{"formula": "cyclo[CH(SiCl3)CHCHCHCH] adsorbed on Si-terminated C49-TiSi2(021) (axes a < c < b)", "xc": "rev-vdW-DF2", "remark": "this method missed its lab check on binding energies", "adsorption free energy in the harmonic approximation at 200 °C and 10 Pa [eV]": 0.30, "adsorption free energy in the harmonic approximation at 300 °C and 10 Pa [eV]": 0.61, "adsorption free energy in the harmonic approximation at 400 °C and 10 Pa [eV]": 0.91}
{"formula": "pristine Cu(111)", "case": "C atom (bonded to H, N and C; one of 2 alike) of intact adsorbed pyridine, adsorbed at a surface density of 1.14 × 10¹⁴ per cm²", "xc": "PBEsol ΔSCF on r2SCAN+rVV10 geometries", "remark": "its lab check passed, but had no case like this", "C 1s core-level binding energy (CLBE, Fermi-level reference, aligned to one measured peak) [eV]": 285.30}
{"formula": "interstitial Cu inside the layer in free-standing monolayer InSe", "xc": "hybrid DFT (HSE06)", "remark": "a charge is only barely stable", "favoured charge state q for EF in the middle of the gap [e]": 1, "upper limit of the stable charge-state range [e]": 1, "smallest stable q (signed) [e]": -1}
{"formula": "amorphous HfO2 with 6.7 OH/nm²", "case": "reaction SiMe3(OMe) → SiMe3* + OMe* (with further changes of bonds; SiMe3(OMe) = methoxytrimethylsilane), supercell area of 1.19 nm²", "xc": "HSE06-D3(BJ)//r2SCAN+rVV10", "remark": "not checked against measurements; one patch of a glass that a learned potential made; other bonds change too", "reaction energy from the separated reactants to the adsorbed products [eV]": -1.53}
{"formula": "Ta2N", "sg": "P-3m1", "case": "randomly placed C atoms on N sites, 3.0 per 100 lattice sites, or 9% of the N sites, atoms at rest, averaged over directions", "xc": "PBEsol + Kubo-Greenwood", "remark": "not checked against measurements; the extrapolation to zero broadening is over 20% unsure; unreliable and perhaps mostly an artifact, as the method gives even the perfect crystal a sizable resistivity", "ρ0 [μΩ cm]": 2.9, "specific residual resistivity of the defects ρ0/c [μΩ cm per % of sites]": 0.96}
{"formula": "amorphous In-Ga-Zn oxide (In:Ga:Zn = 2:1:1)", "case": "Ga atom (neighbours O at 1.84, 1.86, 1.87 and 1.89 Å; nearest metal In at 3.06 Å; 2.47 Å from the defect) at interstitial H (charge 0; as H on metal; nearest metals In at 1.9 Å, Ga at 2.5 Å, In at 3.0 Å, Zn at 3.2 Å and In at 3.3 Å)", "xc": "LAK on r2SCAN geometries", "remark": "a learned potential made the glass; the structure isn't a minimum in HSE06; the isotropic part lacks core polarization; this form is never the stable one in HSE06", "isotropic ⁶⁹Ga hyperfine interaction A_iso [MHz]": -29.4, "⁶⁹Ga principal hyperfine coupling (smallest in magnitude) [MHz]": -28.6, "⁶⁹Ga hyperfine principal value (intermediate in magnitude) [MHz]": -29.2, "⁶⁹Ga hyperfine coupling Azz (largest-magnitude principal value) [MHz]": -30.3}
{"formula": "wurtzite GaN", "sg": "P63mc", "case": "P on Ga's site, charge +2, no free-carrier scattering, 1e20 defects/cm³, 300 K, relaxation-time approximation", "xc": "HSE06 (partly with r2SCAN force constants) + T-matrix and Boltzmann transport", "remark": "the same calculation in r2SCAN missed its lab check on dopants that give free carriers; the defect's scattering is probably a little low", "phonon frequency at 50% thermal conductivity accumulation [THz]": 2.2, "phonon mean free path ℓ at which the normalised accumulated κ is 50% [nm]": 980}
{"formula": "Nb", "sg": "Im-3m, #229", "case": "Se_Nb center", "xc": "DFT (r2SCAN)", "defect relaxation volume (216-site supercell) [Å³]": -2.8, "separation between the defect atom and its nearest Nb neighbour [Å]": 2.86, "Q_Bader(Se), defect atom [e]": -1.18}
{"formula": "F–In pair (neutral atoms, isolated)", "case": "lowest electronic state found, classical scattering, repulsive part of the potential, vs. center-of-mass energy", "xc": "scalar-relativistic LDA", "remark": "not checked against measurements", "diffusion cross-section Q⁽¹⁾ at E = 100 eV [Å²]": 3.14, "diffusion cross-section Q⁽¹⁾ at E = 300 eV [Å²]": 1.86, "diffusion cross-section Q⁽¹⁾ at E = 1000 eV [Å²]": 0.928, "diffusion cross-section Q⁽¹⁾ at E = 3000 eV [Å²]": 0.431}
{"formula": "carbon interstitial in the asymmetric 61.9° (1 -5 5)/(-7 -1 1) coincidence boundary (Σ17) of bcc molybdenum", "case": "MLIP stability rank 54/64 (rank 1 most stable), solute coverage 0.71 atoms/nm²", "xc": "PBEsol + Landauer transport", "remark": "the same calculation in r2SCAN missed its lab check on pure metals' clean boundaries", "change in specific resistance relative to the clean grain boundary [fΩ m²]": 0.041, "resistance-area product [fΩ m²]": 0.940, "mean reflection coefficient for electrons arriving from the (1 -5 5) grain [%]": 52.7, "mean reflection coefficient for electrons arriving from the (-7 -1 1) grain [%]": 55.1, "conductance per area from the Landauer formula [×10¹⁵ S/m²]": 0.5734}
{"formula": "bare Ru(0001) surface", "case": "reaction RuCpEt(CO)2 → C9H9O2Ru* + H* (by C-H scission; RuCpEt(CO)2 = dicarbonyl(cyclopentadienyl)(ethyl)ruthenium) at a full inhibitor layer of aniline (bound by aniline → C6H6N* + ½ H2; 1.9 per nm²), surface cell area 1.57 nm², p = 10 Pa", "xc": "transition-state theory on optB88-vdW//r2SCAN+rVV10", "remark": "not checked against measurements; a higher saddle may lie on the way; an unconfirmed saddle; assumes that the H is carried off; with estimated vibrations", "log10 of the net turnover frequency in s⁻¹ at 150 °C, neglecting competing reactions": 4.2, "log10 of the net turnover frequency in s⁻¹ at 250 °C, neglecting competing reactions": 4.2, "log10 of the net turnover frequency in s⁻¹ at 350 °C, neglecting competing reactions": 4.1}
{"formula": "gaseous FeH2(CO)4", "case": "name: tetracarbonyldihydridoiron", "xc": "binary-encounter-Bethe (BEB) theory on Hartree-Fock orbitals with an ωB97M-V threshold", "remark": "not checked against measurements; Hartree-Fock's electronic state may differ from DFT's", "total electron-impact ionization cross section Q_ion(70 eV) [Å²]": 13.1, "total electron-impact ionization cross section Q_ion(100 eV) [Å²]": 13.6, "total electron-impact ionization cross section Q_ion(200 eV) [Å²]": 12.0, "total electron-impact ionization cross section Q_ion(500 eV) [Å²]": 7.74, "total electron-impact ionization cross section Q_ion(1000 eV) [Å²]": 4.89}
{"formula": "β-Si3N4", "case": "As_Si center, net spin moment: 1 μB for charge 0, 0 μB for charge -1, metastable defect configuration for charge 0", "xc": "HISS + one-dimensional multiphonon theory with HSE06 coupling", "remark": "it has rearranged away from the named sites; one charge is never the lowest (negative U); from an extrapolated curve; other routes probably dominate; near or past the s-wave limit, so it only shows fast capture; such values missed their lab check badly, and real capture can be far faster", "hole capture cross section by direct multiphonon emission at 300 K for the defect in charge state -1 [cm²]": 2.6e-16}
{"formula": "self-trapped holes (a peroxide at charge +2) in amorphous In-Zn oxide (In:Zn = 1:5)", "case": "on atoms within a few Å of an O site at the top of the valence band, originally bonded to Zn at 1.93 Å, Zn at 1.94 Å, Zn at 1.97 Å, Zn at 2.49 Å", "xc": "DD-PBE0", "remark": "a learned potential made the glass; not checked against measurements, and a related check on crystals missed; a single hole may be bound too weakly; one site in one model", "effective Hubbard correlation energy U of the defect [eV]": -0.96}
{"formula": "hydroxylated α-cristobalite SiO2(101) with 4.9 single silanols per nm²", "case": "reaction O-H* + SiMe3(NHSiMe3) → O-SiMe3* + SiMe3(NH2) (first ligand exchange), surface supercell of 1.63 nm²", "xc": "transition-state theory on r2SCAN+rVV10", "remark": "this method missed its lab check on barriers", "common logarithm of the rate constant in s⁻¹ for the adsorbed reactant to cross the barrier at 100 °C": 0.7, "common logarithm of the rate constant in s⁻¹ for the adsorbed reactant to cross the barrier at 200 °C": 3.1, "common logarithm of the rate constant in s⁻¹ for the adsorbed reactant to cross the barrier at 300 °C": 4.7, "common logarithm of the rate constant in s⁻¹ for the adsorbed reactant to cross the barrier at 400 °C": 5.8}
{"formula": "amorphous InGaZnO_x (In/Ga/Zn molar ratio 3/1/2)", "case": "O atom (bonded to 2 In and 1 Zn; 3.81 Å from the defect) at an O vacancy (charge +2; the missing O was bonded to 2 In and 2 Zn; nearest metals Zn at 2.1 Å, In at 2.4 Å, In at 2.5 Å, Zn at 2.5 Å and In at 3.2 Å)", "xc": "HSE06 on r2SCAN geometries", "remark": "such values missed their lab check; a learned potential made the glass; the sign means little, as η is near 1", "¹⁷O C_Q [MHz]": -3.55}
{"formula": "adsorbed TiF4 on unpassivated Ge(100) with a p(2×2) buckled-dimer reconstruction", "case": "undissociated, 0.78 molecules/nm²", "xc": "r2SCAN+rVV10", "remark": "this method missed its lab check", "adsorption energy, defined as E(adsorbate/surface) − E(surface) − E(free adsorbate) [eV]": -0.67}
{"formula": "low-density amorphous InGaZnO4 (4.75 g/cm³)", "case": "In atom (bonded to 4 O and 1 H; to 5 O without the defect; 1.84 Å from the defect) at an O vacancy holding two H (charge 0; as two H on metals; the missing O was bonded to 2 In and 1 Zn; nearest metals In at 2.1 Å, In at 2.5 Å, Zn at 2.5 Å, Zn at 2.6 Å and Zn at 3.7 Å)", "xc": "DFT (r2SCAN)", "remark": "such values missed their lab check, which had only other elements; a learned potential made the glass", "C_Q(¹¹⁵In) [MHz]": -272, "quadrupole asymmetry parameter η": 0.37}
{"formula": "amorphous InGaZnO_x (In/Ga/Zn molar ratio 1/2/1)", "case": "O atom (bonded to 4 In; 2.54 Å from the defect) at interstitial H (charge +1; as a hydroxyl; nearest metals Ga at 2.4 Å, In at 2.6 Å, In at 2.7 Å, In at 2.9 Å and In at 3.0 Å)", "xc": "HSE06 on r2SCAN geometries", "remark": "such values missed their lab check; a learned potential made the glass", "¹⁷O C_Q [MHz]": 1.99}
{"formula": "reaction Ir(CH3C(O)CC(CH3)O)(acac)2* → Ir(acac)2* + CH3C(O)CC(CH3)O* on Ir(111)", "case": "acac: acetylacetonate", "xc": "rev-vdW-DF2", "remark": "this method puts whole depositions too far uphill", "ΔE_rxn (species adsorbed separately) [eV]": -0.49}
{"formula": "amorphous In-Ga-Zn oxide (In:Ga:Zn = 1:4:1)", "case": "Ga atom (neighbours O at 1.83, 1.88, 1.89 and 1.96 Å; nearest metal Ga at 2.94 Å; 1.82 Å from the defect) at an O vacancy (charge +1; the missing O was bonded to 1 In and 2 Ga; nearest metals Ga at 1.8 Å, Ga at 1.9 Å, In at 2.2 Å, Ga at 3.0 Å and Ga at 3.2 Å)", "xc": "LAK on r2SCAN geometries", "remark": "a learned potential made the glass; this form is never the stable one in HSE06", "s-projected atomic spin population (PAW sphere) [electrons]": 0.014, "p-orbital spin population in the atom's PAW sphere [electrons]": 0.019, "d component of the site-projected spin magnetisation (PAW sphere) [electrons]": 0.011}
{"formula": "amorphous InGaZnO_x (In/Ga/Zn molar ratio 2/1/2)", "case": "O atom (neighbours Zn at 1.90 Å (which has 4 O), Zn at 2.05 Å (4 O), In at 2.14 Å (6 O); 2.98 Å from the defect) at an O vacancy (charge +2; the missing O was bonded to 1 In, 1 Ga and 1 Zn; nearest metals Zn at 2.3 Å, Ga at 2.7 Å, In at 3.0 Å, In at 3.1 Å and Ga at 3.4 Å)", "xc": "HSE06 on r2SCAN geometries", "remark": "such values missed their lab check; a learned potential made the glass", "¹⁷O C_Q [MHz]": -3.29, "quadrupole asymmetry parameter η": 0.64}
{"formula": "the aqueous reaction SiF3(NHSiH3) + H2O → SiH3(NH2) + SiF3(OH)", "case": "undissociated molecules at 1 mol/L in pure water, no explicit solvent", "xc": "r2SCAN-D4/SMD//B3LYP-D4", "remark": "checked against only a few measurements", "reaction free energy at 25 °C [kJ/mol]": -34.3}
{"formula": "the aqueous cleavage of the Si-O bond of Si(OH)2F-OSiH3 (a cluster model of SiO2) by HF with acetic acid", "case": "3 further explicit waters, etchant at 1 mol/L, its parts already together, associative path", "xc": "ωB97M-V/SMD//B3LYP-D4", "remark": "this method missed its lab check", "product complex (PC) electronic energy relative to infinitely separated reactants [kJ/mol]": -47.7}
{"formula": "Si-I", "case": "Fe_Si center, charge +1, spin 3/2, about Cs symmetry, nucleus: Si with 4 Si at 2.36 to 2.37 Å, 5.98 Å from the atom with the most spin, mean of 2 alike", "xc": "PBEsol on HSE06 geometries", "remark": "not fully relaxed; another electronic state than HSE06's; may be spin-contaminated; not a gapped ground state in this method; sensitive to the k-mesh; the isotropic part lacks core polarization", "²⁹Si Fermi contact term [MHz]": -0.92, "²⁹Si anisotropic HFCC A_aniso (A∥ = A_iso + 2A_aniso) [MHz]": 0.24}
{"formula": "a Si dangling bond (backed by two Si and one Ge) near the interface of nitrided SiO2 on Si0.75Ge0.25(110) strained to Si", "case": "1.0 Å into the Si0.75Ge0.25 from interface 2, Fermi level at the VBM of Si0.75Ge0.25, against H2 molecules", "xc": "DFT (r2SCAN)", "remark": "one site in one model; not checked against measurements", "E_f from the H-passivated site, q = +1 [eV]": 1.38, "E_f from the H-passivated site, q = 0 [eV]": 1.10, "E_f from the H-passivated site, q = -1 [eV]": 1.53}
{"formula": "SiCl2(OH)⁺ + Cl + 2e⁻ channel in electron ionization of gaseous SiCl3(OH)", "xc": "B2GP-PLYP-D3(BJ)//ωB97X-D3(BJ)", "remark": "not checked against measurements", "thermochemical onset at 0 K [eV]": 12.19}
{"formula": "the aqueous cleavage of the Ti-O bond of Ti(OH)3-OTi(OH)3 (a cluster model of TiO2) by HF", "case": "3 further explicit waters, etchant at 1 mol/L, a path on which the metal first binds the new group", "xc": "r2SCAN-D4/SMD//B3LYP-D4", "remark": "this method missed its lab check; includes the metal's uptake of water; the metal may hold too few waters; forms with a further bridge, which can be much lower, were left out", "complexation free energy at 25 °C (reactant complex minus separated reactants) [kJ/mol]": 5.3, "Gibbs free energy of the first intermediate (bond intact, new non-water ligand on the metal) relative to the separated reactants at 25 °C [kJ/mol]": -32.0, "G_rel of the 2nd TS (3 H transfers, T = 25 °C, zero at isolated reactants) [kJ/mol]": 10.3, "G(INT2) − G(separated reactants) at 25 °C (bond intact, new non-aqua ligand on the metal) [kJ/mol]": 4.1, "Gibbs free energy change from the isolated reactants to transition state 3 (titanium–oxygen bond scission) at 25 °C [kJ/mol]": 10.8, "free energy of the product complex with respect to the isolated reactants at 25 °C [kJ/mol]": 1.0}
{"formula": "clean α-Al2O3(0001)", "case": "surface O atom (bonded to 3 Al, and to In of the adsorbate; 0.2 Å below the adsorbate-free surface's top heavy atom; one of 3 alike) beside reacted InMe3 (split into CH3In (on O) and 2 × CH3 (on Al)), adsorbed at a surface density of 0.73 × 10¹⁴ per cm²", "xc": "r2SCAN on r2SCAN+rVV10 geometries", "remark": "other products may be lower", "ground-state Bader charge of O [e]": -1.60, "net Bader charge of the core-ionized oxygen atom, core-hole charge included [e]": -0.94, "range (max − min) of O 1s shifts over like atoms in the initial-state approximation [eV]": 0.10}
{"formula": "a stack of WS2, MoS2 and WS2 (bottom to top) in AbA CaC AbA stacking", "case": "sites lettered from the bottom, anions in capitals, strained to a common lattice", "xc": "HSE06 on r2SCAN+rVV10 geometries", "remark": "not checked against measurements", "calculated VBM–CBM gap [eV]": 1.49}
{"formula": "breaking of the Sc-O bond in a cluster model of Sc2O3, ScF2(H2O)-OSc(OH)2(H2O), on reaction with F⁻ in the aqueous phase", "case": "3 addl. explicit H2O, 1 M etchant, alt. path (not lowest found), ligand association at the metal first", "xc": "LC-ωPBE-D3(BJ)/SMD//B3LYP-D4", "remark": "this method missed its lab check; the metal has fewer neighbors than in many solids, so may react far more easily than its film; the metal may hold too few waters; ωB97M-V's barriers on metals are below measured ones; forms with a further bridge, which can be much lower, were left out", "overall free-energy barrier ΔG‡ (25 °C, largest climb from the reactants or any earlier minimum) [kJ/mol]": 52.9}
{"formula": "Ba_i in amorphous Al2O3", "case": "Fermi energy at midgap", "xc": "PBEsol on r2SCAN geometries", "remark": "not checked against measurements; a learned potential made the glass", "ground-state charge state [e]": 2}